Calculated properties

compound; space group; system; theory; remark; workfunction [eV]
NbRhAl2; P4/mmm; (110) surface, 10.4 Å film; LDA; -; 4.65
Fe2CoPt; I-4m2; (100) surface, 5.4 Å film; r2SCAN; -; 4.46
Pt2SSe3; -; point defect P(Se) (site 2 of 2) in a sheet, 1 in 12; r2SCAN+SOC; doubtful; 5.49
ScPd2Sn; -; (10-10) thin film, about 12 Å thick (on the ordered crystal's own axes), with Ni for the outermost Pd; PBEsol; -; 3.80
MnPt6Ni5 (001) surface; P2/m; 6.5 Å film; PBEsol; -; 5.42
Mo2PtPd6; C2/m; (100) surface, 11.0 Å film; WC; -; 4.45
RuFeSi (100) surface; Cmcm; 5.7 Å film; LDA; -; 5.15
Cu3SbTe4 (100) surface; I-42m; 15.1 Å film; LDA; -; 5.09